1. MgO (space group Fm-3m), vacancy of Mg, charge -1, spin 1/2, about C4v symmetry, nucleus: Mg with 6 O at 2.01 to 2.22 Å, 2.22 Å from the atom with the most spin: DD-PBE0 on HSE06 geometries (remark: HSE06, which gave the structure, may spread the hole too far; the isotropic part lacks core polarization) isotropic part of the ²⁵Mg hyperfine tensor 5.01 MHz, axial component b of the ²⁵Mg hyperfine tensor (A<sub>∥</sub> = A<sub>iso</sub> + 2b) -0.98 MHz
2. low quartz (silicon dioxide), boron–magnesium complex (B<sub>Si</sub>–Mg<sub>Si</sub>), charge 0, spin 1/2, about C1 symmetry, nucleus: Mg with 4 O at 1.82 to 2.25 Å, part of the defect, 2.12 Å from the atom with the most spin: r2SCAN on HSE06 geometries (remark: the isotropic part lacks core polarization) isotropic part of the ²⁵Mg hyperfine tensor 1.97 MHz, axial component b of the ²⁵Mg hyperfine tensor (A<sub>∥</sub> = A<sub>iso</sub> + 2b) -0.22 MHz